Calculated properties

LaZrSb in I4/mmm
functional: r2SCAN+rVV10
N(EF) including spin-orbit coupling: 0.76 per eV per atom

AuCl6F2 in P-1
functional: r2SCAN+rVV10
N(EF) including spin-orbit coupling: 0.50 per eV per atom

Au₆Sn₂Sb in C2/m
functional: r2SCAN meta-GGA
N(EF) including spin-orbit coupling: 0.33 per eV per atom

Ba₂CuSn₃ in Fmmm
functional: r2SCAN meta-GGA
N(EF) including spin-orbit coupling: 0.20 per eV per atom

Sr3In2Bi3 in Cmcm
functional: r2SCAN+rVV10
N(EF) including spin-orbit coupling: 0.22 per eV per atom

Mn₃RhPt₁₂ in P4/mmm
functional: r2SCAN meta-GGA
N(EF) including spin-orbit coupling: 0.88 per eV per atom
atomisation energy per atom including spin-orbit effects: 5.16 eV/atom

In₈GaSn₂ in Immm
functional: r2SCAN meta-GGA
N(EF) including spin-orbit coupling: 0.41 per eV per atom

Sc₃Ni₈Pt in R3m
functional: r2SCAN meta-GGA
N(EF) including spin-orbit coupling: 0.69 per eV per atom
atomisation energy per atom including spin-orbit effects: 4.96 eV/atom